DFT results

Task: estimate the r²SCAN+SOC result for the neutral Ca_i defect in monoclinic CaIn2SnTe4 (calcium indium tin telluride) (space group P2/m) (pure-element reservoirs, 32-atom supercell) (remark: doubtful: it includes the strain energy of another functional's geometry).
Answer: energy of formation -1.4 eV

Q: What does DFT-LDA give for a neutral C interstitial in In4Bi3 (space group R-3) (28-atom cell, In-rich) (remark: doubtful: it includes the strain energy of another functional's geometry)?
A: The energy of formation is 3.0 eV.